First-principles data

## TaZrCN (space group P4/mmm), (110) surface, 9.0 Å film
GGA-PBE results
mean density of states in a window of roughly ±0.2 eV centred on E$_{F}$: 0.414 states/eV per atom

## Si$_{4}$CGe$_{3}$ (space group No. 38), point defect v$_{\mathrm{Si}}^{0}$ (next to 2 C), 32-atom cell, from the pure elements
MACE-MPA-0 (machine-learned potential) results
E$_{f}$: 1.3 eV

## Ti$_{2}$CoNiSi$_{2}$ (space group No. 11)
r²SCAN results
formation energy from the elements: -0.8 eV/atom

## RuIr, thin (0001)-oriented layer, about 9 Å thick ({0001} on the underlying hexagonal axes)
GGA-PBEsol results
workfunction: 5.5 eV